{"compound": "polar orthorhombic (Pca21) Hf0.5Zr0.5O2 with Zn on 3.12% of the cation sites and compensating vacancies on 1.56% of the O sites", "system": "(111) film at 0% biaxial strain, one quasi-random Zr16Hf15ZnO63 cell, uniform polarization reversal through the tetragonal structure", "method": "r2SCAN", "remark": "not checked against measurements", "polarization reversal barrier [meV per formula unit]": 46.3, "end-point energy difference of the switching path (final minus initial) at fixed dopant arrangement [meV per formula unit]": 10.5, "half of the polarisation reversal 2P_s along the c-axis [μC/cm²]": 47.4}
{"compound": "wz-AlN:Mg,Hf with 8.33% Mg and 8.33% Hf as percentages of all cation sites", "system": "(0001) film, biaxial strain ε = -1%, one Al40Mg4Hf4N48 quasirandom cell, lowest-lying unconstrained +P to −P path found, 48 f.u.", "method": "PBEsol", "remark": "not checked against measurements", "polarization reversal barrier [meV per formula unit]": 86.7}
{"compound": "wurtzite GaN with In on 8.33% of the cation sites", "system": "(0001) film at -3% biaxial strain, one quasi-random Ga44In4N48 cell, uniform polarization reversal through the layered hexagonal structure", "method": "r2SCAN", "remark": "not checked against measurements", "polarization reversal barrier [meV per formula unit]": 660.5, "end-point energy difference of the switching path (final minus initial) at fixed dopant arrangement [meV per formula unit]": 0.0, "half of the polarisation reversal 2P_s along the c-axis [μC/cm²]": 143.5}
{"compound": "wz-AlN:Ga,Y with 12.5% Ga and 12.5% Y as percentages of all cation sites", "system": "0 GPa, one Al36Ga6Y6N48 quasirandom supercell, lowest of the unconstrained ferroelectric switching paths found, 48 formula units", "method": "r2SCAN", "remark": "not checked against measurements", "polarization reversal barrier [meV per formula unit]": 65.9}
{"compound": "polar orthorhombic (Pca21) HfO2 with Y on 6.25% of the cation sites and W on 3.12% of the cation sites", "system": "stress-free, one quasi-random Hf29Y2WO64 cell, uniform polarization reversal through the tetragonal structure", "method": "r2SCAN+rVV10", "remark": "not checked against measurements", "polarization reversal barrier [meV per formula unit]": 64.3, "end-point energy difference of the switching path (final minus initial) at fixed dopant arrangement [meV per formula unit]": -6.4, "half of the polarisation reversal 2P_s along the c-axis [μC/cm²]": 53.1}
{"compound": "polar o-Hf0.75Zr0.25O2 with 12.5% of the cations replaced by La and 3.12% of the O sites left vacant as compensation", "system": "no applied stress, one quasirandom Hf21Zr7La4O62 supercell, single-domain homogeneous reversal, Pbcm-mediated, O crossing from one side of the cation planes to the other", "method": "HSE06 on r2SCAN+rVV10 geometries", "remark": "not checked against measurements; includes an atom's hop to another site", "polarization reversal barrier [meV per formula unit]": 180.6}
{"compound": "polar o-Hf0.5Zr0.5O2 with 3.12% of the cations replaced by Sr and 1.56% of the O sites left vacant as compensation", "system": "biaxially strained (+2%) (001) film, single Zr16Hf15SrO63 SQS, coherent polarization reversal, O-crossing path through Pbcm (cation planes traversed)", "method": "LDA", "remark": "not checked against measurements", "polarization reversal barrier [meV per formula unit]": 141.4, "end-point energy difference of the switching path (final minus initial) at fixed dopant arrangement [meV per formula unit]": 0.5, "half of the polarisation reversal 2P_s along the c-axis [μC/cm²]": 66.2}
{"compound": "polar o-HfO2 with 6.25% of the cations replaced by Nd and 1.56% of the O sites left vacant as compensation", "system": "(001)-oriented film at 0% epitaxial strain, biaxial, one Hf30Nd2O63 special quasirandom structure, uniform switching through the t-phase", "method": "PBEsol", "remark": "not checked against measurements; the tetragonal structure is distorted", "polarization reversal barrier [meV per formula unit]": 62.7, "end-point energy difference of the switching path (final minus initial) at fixed dopant arrangement [meV per formula unit]": 30.9, "half of the polarisation reversal 2P_s along the c-axis [μC/cm²]": 48.6}
{"compound": "polar o-Hf0.5Zr0.5O2 with 12.5% of the cations replaced by La and 3.12% of the O sites left vacant as compensation", "system": "(001) film, biaxial strain ε = 0%, one Hf14Zr14La4O62 quasirandom cell, lowest-lying unconstrained +P to −P path found, 32 f.u.", "method": "HSE06 on r2SCAN+rVV10 geometries", "remark": "not checked against measurements; the saddle is unconfirmed", "polarization reversal barrier [meV per formula unit]": 64.6}
{"compound": "wz-AlN:Be,Sn with 4.17% Be and 4.17% Sn as percentages of all cation sites", "system": "0 GPa, one Al44Be2Sn2N48 quasirandom supercell, lowest of the unconstrained ferroelectric switching paths found, 48 formula units", "method": "r2SCAN", "remark": "not checked against measurements", "polarization reversal barrier [meV per formula unit]": 86.9}
{"compound": "ZnS (wurtzite), Cd content 33.3% of cation sites", "system": "0 GPa, one Zn32Cd16S48 quasirandom supercell, lowest of the unconstrained ferroelectric switching paths found, 48 formula units", "method": "LDA", "remark": "not checked against measurements", "polarization reversal barrier [meV per formula unit]": 83.1}
{"compound": "polar orthorhombic (Pca21) Hf0.5Zr0.5O2 with uncompensated vacancies on 1.56% of the O sites", "system": "(001) film at +2% biaxial strain, one quasi-random Hf16Zr16O63 cell, uniform polarization reversal with the polar and spacer layers swapping roles", "method": "HSE06 on r2SCAN+rVV10 geometries", "remark": "not checked against measurements; the path passes a structure below both polar states; may be too low, as this method's own top may lie elsewhere", "polarization reversal barrier [meV per formula unit]": 19.0}
{"compound": "wurtzite GaN with Ca on 16.7% of the cation sites and Ti on 16.7% of the cation sites", "system": "(0001) film at +2% biaxial strain, one quasi-random Ga32Ca8Ti8N48 cell, uniform polarization reversal through the layered hexagonal structure", "method": "r2SCAN", "remark": "not checked against measurements", "polarization reversal barrier [meV per formula unit]": 291.9, "end-point energy difference of the switching path (final minus initial) at fixed dopant arrangement [meV per formula unit]": 2.7, "half of the polarisation reversal 2P_s along the c-axis [μC/cm²]": 111.9}
{"compound": "polar o-phase (Pca21) ZrO2 containing uncompensated O vacancies at a site concentration of 1.56%", "system": "(111) film, in-plane strain 0% (biaxial), Zr32O63 cell, uniform P → −P with polar and spacer layers swapped", "method": "PBEsol", "remark": "not checked against measurements", "polarization reversal barrier [meV per formula unit]": 41.7, "end-point energy difference of the switching path (final minus initial) at fixed dopant arrangement [meV per formula unit]": 7.0, "half of the polarisation reversal 2P_s along the c-axis [μC/cm²]": 55.2}
{"compound": "polar orthorhombic (Pca21) ZrO2 with Si on 3.12% of the cation sites and Ti on 3.12% of the cation sites", "system": "stress-free, one quasi-random Zr30SiTiO64 cell, uniform polarization reversal with the polar and spacer layers swapping roles", "method": "PBEsol", "remark": "not checked against measurements; the polar phase is strongly distorted", "polarization reversal barrier [meV per formula unit]": 2.8, "end-point energy difference of the switching path (final minus initial) at fixed dopant arrangement [meV per formula unit]": -0.7, "half of the polarisation reversal 2P_s along the c-axis [μC/cm²]": 37.7}
{"compound": "polar orthorhombic (space group No. 29) HfO2 co-substituted with Al (12.5% of cation sites) and Si (6.25% of cation sites) plus compensating O-site vacancies (3.12% of O sites)", "system": "stress-free boundary conditions, one quasirandom Hf26Al4Si2O62 simulation cell, whole-cell polarization switching that swaps polar and spacer layers", "method": "PBEsol", "remark": "not checked against measurements; includes an atom's hop to another site", "polarization reversal barrier [meV per formula unit]": 85.5, "end-point energy difference of the switching path (final minus initial) at fixed dopant arrangement [meV per formula unit]": -24.9, "half of the polarisation reversal 2P_s along the c-axis [μC/cm²]": 40.0}
{"compound": "cation-codoped polar orthorhombic ZrO2 containing Sr (6.25% of cation sites) and Mo (6.25% of cation sites)", "system": "0 GPa, one Zr28Sr2Mo2O64 quasirandom supercell, lowest of the unconstrained ferroelectric switching paths found, 32 formula units", "method": "PBEsol", "remark": "not checked against measurements; the path passes a structure below both polar states; its saddle is one of uniform reversal", "polarization reversal barrier [meV per formula unit]": 4.2}
{"compound": "cation-codoped polar orthorhombic ZrO2 containing Mg (6.25% of cation sites) and Mo (6.25% of cation sites)", "system": "0 GPa, one Zr28Mg2Mo2O64 quasirandom supercell, lowest of the unconstrained ferroelectric switching paths found, 32 formula units", "method": "HSE06 on r2SCAN+rVV10 geometries", "remark": "not checked against measurements; the saddle is unconfirmed", "polarization reversal barrier [meV per formula unit]": 4.7}
{"compound": "cation-codoped polar orthorhombic Hf0.5Zr0.5O2 containing Ga (3.12% of cation sites) and P (3.12% of cation sites)", "system": "0 GPa, one Hf15Zr15GaPO64 quasirandom supercell, lowest of the unconstrained ferroelectric switching paths found, 32 formula units", "method": "r2SCAN+rVV10", "remark": "not checked against measurements", "polarization reversal barrier [meV per formula unit]": 22.2}
{"compound": "polar orthorhombic (Pca21) ZrO2 with Sc on 3.12% of the cation sites and V on 3.12% of the cation sites", "system": "stress-free, one quasi-random Zr30ScVO64 cell, lowest unconstrained path found for polarization reversal in 32 formula units", "method": "r2SCAN+rVV10", "remark": "not checked against measurements; its saddle is one of uniform reversal", "polarization reversal barrier [meV per formula unit]": 22.7}
{"compound": "Sn-substituted Pca2₁ HfO2, 6.25% of cation sites", "system": "(111)-oriented film at 0% epitaxial strain, biaxial, one Hf30Sn2O64 special quasirandom structure, uniform switching through the t-phase", "method": "HSE06 on r2SCAN+rVV10 geometries", "remark": "not checked against measurements", "polarization reversal barrier [meV per formula unit]": 73.5}
{"compound": "wurtzite-structure Al0.75Sc0.25N with 6.25% anion-site occupancy by oxygen and 2.08% charge-compensating metal-site vacancies", "system": "(0001) film, biaxial strain ε = -2%, one Al35Sc12N45O3 quasirandom cell, lowest-lying unconstrained +P to −P path found, 48 f.u.", "method": "r2SCAN+rVV10", "remark": "not checked against measurements", "polarization reversal barrier [meV per formula unit]": 76.2}
{"compound": "wurtzite GaN with Zn on 12.5% of the cation sites and Ge on 12.5% of the cation sites", "system": "stress-free, one quasi-random Ga36Zn6Ge6N48 cell, lowest unconstrained path found for polarization reversal in 48 formula units", "method": "r2SCAN+rVV10", "remark": "not checked against measurements", "polarization reversal barrier [meV per formula unit]": 110.7}
{"compound": "polar o-HfO2 with 6.25% of the cations replaced by Gd and 1.56% of the O sites left vacant as compensation", "system": "(111)-oriented film at -3% epitaxial strain, biaxial, one Hf30Gd2O63 special quasirandom structure, uniform switching through the t-phase", "method": "PBEsol", "remark": "not checked against measurements", "polarization reversal barrier [meV per formula unit]": 41.4, "end-point energy difference of the switching path (final minus initial) at fixed dopant arrangement [meV per formula unit]": 26.0, "half of the polarisation reversal 2P_s along the c-axis [μC/cm²]": 52.4}